BaSbSe2F [P21/c], free-standing 2D crystal, number of layers: 2
functional: rev-vdW-DF2
electron affinity χ: 4.45 eV

NaBTiO4 [I-4], (100) slab, 7.4 Å thick
functional: r²SCAN+D3(BJ)-ATM
electron affinity χ: 4.11 eV

SnTeS4, free-standing 2D crystal
functional: HISS
electron affinity χ: 5.03 eV

PbInBa2P [P21/m], (010) slab, 9.5 Å thick
functional: HSEsol
remark: doubtful: this k-mesh is coarse for a metal
electron affinity χ: 3.11 eV

PbMgSSe [P-6m2], (11-20) slab, 8.0 Å thick
functional: HSE06
electron affinity χ: 3.28 eV

HfO2 [C2/m], (100) surface, 7.7 Å film
functional: LDA
electron affinity χ: 3.21 eV
expt.: HfO2 (phase not stated): electron affinity = 2.7 eV

anatase titania [I41/amd], (101) slab, 10.5 Å thick
functional: HSE12s
electron affinity χ: 4.37 eV
expt.: TiO2 (anatase, I41/amd): electron affinity = 4.1 eV (conduction band minimum relative to vacuum)

Bi4In2Ba3, (010) thin film, ~7 Å thick, indexed on the ordered crystal's axes, outermost In replaced by Al
functional: HSE06
electron affinity χ: 2.86 eV

TeSe2 [C2], free-standing 2D crystal, number of layers: 3
functional: r²SCAN+D3(BJ)+SOC
electron affinity χ: 3.99 eV

NbTl2CsTe4 [I-42m], (001) slab, 4.5 Å thick
functional: LDA
electron affinity χ: 3.62 eV

HfSeHBr [R3m], free-standing 2D crystal, 1L
functional: rVV10
remark: doubtful
electron affinity χ: 4.10 eV

TiAg2MgS4 [I-4], (100) slab, 14.1 Å thick
functional: PBEsol
electron affinity χ: 5.04 eV

SnCd4Se5 [I4/mmm], (100) slab, 8.0 Å thick
functional: r²SCAN+rVV10
electron affinity χ: 4.11 eV

HgCd3S3Se [Cm], (010) slab, 10.4 Å thick
functional: r2SCAN
electron affinity χ: 4.39 eV

V2ZrCaO8 [I-4m2], (100) slab, 3.5 Å thick
functional: LDA+U
electron affinity χ: 4.22 eV

Pb3Zn2S5 [C2/m], (010) surface, 4.1 Å film
functional: HSEsol+SOC
electron affinity χ: 3.70 eV

barytocalcite CaBaC2O6, (010) slab, 10.4 Å thick
functional: BEEF-vdW
electron affinity χ: 2.62 eV

MoO2Cl2, sheet
functional: r2SCAN
electron affinity χ: 5.86 eV

AcAt3, (0001) thin film, roughly 12 Å in thickness, outermost At sites occupied by Br
functional: HSE06
electron affinity χ: 2.69 eV

ZnSbI [Cmcm], free-standing 2D crystal, 1L
functional: rVV10
electron affinity χ: 4.43 eV

AlInSb2 [R3m], (11-20) slab, 6.7 Å thick
functional: PBEsol+D3
electron affinity χ: 4.52 eV

CoRaO6At [P312], (11-20) slab, 10.4 Å thick
functional: r2SCAN
electron affinity χ: 5.18 eV

Bi2Sb2S3Se3, neutral Se vacancy (next to 3 Bi and 2 Sb) in a sheet, calculated in a cell of 30 atoms
functional: r2SCAN
electron affinity χ: 4.38 eV

TaAgRb2S4 [Fddd], (010) slab, 13.5 Å thick
functional: LDA
electron affinity χ: 2.86 eV

Ga2SeS [Pm], sheet, 2 layers
functional: TASK
electron affinity χ: 3.06 eV

NiLi2O3 [C2/m], (010) slab, 8.4 Å thick
functional: HSE06
remark: doubtful: differences from other cells or methods may come from unequal k-meshes, smearings or other settings
electron affinity χ: 5.31 eV

Sn2TiS2Se4 [C2/m], free-standing 2D crystal, number of layers: 2
functional: HISS
electron affinity χ: 5.52 eV

tetragonal scheelite bismuth orthovanadate, (101) slab, 4.7 Å thick
functional: LDA
electron affinity χ: 3.87 eV

AlIn3As2Sb2 [P3m1], (11-20) slab, 4.4 Å thick
functional: PBEsol
electron affinity χ: 3.70 eV

AlGaNP [P3m1], (11-20) slab, 7.0 Å thick
functional: PBEsol
electron affinity χ: 4.28 eV

ZnMgO2 [P4/nmm], (100) slab, 4.5 Å thick
functional: HSE06
electron affinity χ: 3.66 eV

CaSn2S3 [I4/mmm], (110) surface, 11.4 Å film
functional: PBEsol
electron affinity χ: 2.97 eV